PET-MAD-S 1.6 (machine-learned potential) predicts that zinc-blende Si<sub>0.5</sub>Ge<sub>0.5</sub> has a total energy with respect to the Pmma-ordered phase of 8.854 meV atom⁻¹.
SevenNet-l3i5 (machine-learned potential) predicts that PbSnO<sub>2</sub> [P4mm] (remark: doubtful: it includes the strain energy of another functional's geometry) has a total energy with respect to the Pmma-ordered phase of 7.583 meV atom⁻¹.